## Sr2CoCuP2(11-20) slab (space group P-6m2), 3.9 Å film
HSE12s results
maximum site-projected spin moment: 1.900 Bohr magnetons

## VW8(110) slab (space group I4/mmm), 6.6 Å film
PBEsol results
WF: 5.0 eV

## wurtzite InN(10-10) slab, 12.3 Å film
PET-OMat-S (machine-learned potential) results
E_surf: 1.2 J m⁻²

## Ca2ScRh7P3 (space group I-4m2), V(Rh)^{0} (site 2 of 4), 26-atom cell, from the pure elements
vdW-DF2 results
remark: doubtful: it includes the strain energy of another functional's geometry
formation energy E_f: 0.8 eV

## Pb2Sn2HgS5 (space group Cm), Cl(S) (site 5 of 5), 1 in 15
HSE06 results
remark: doubtful: it includes the strain energy of another functional's geometry
energy of substitution: -0.1 eV

## MoCrMnAl (space group F-43m)
r2SCAN results
remark: doubtful
total magnetic moment per atom: 0.5 μB/atom

## Ba4Ga (space group I4/m), neutral H interstitial, 25-atom cell, Ga-rich
BLYP results
remark: doubtful: it includes the strain energy of another functional's geometry
formation energy E_f: -0.9 eV

## Co2NiAl5(100) slab (space group I4mm), 7.9 Å film
HSE06 results
density of states within about 0.2 eV of the Fermi energy: 0.315 states/eV per atom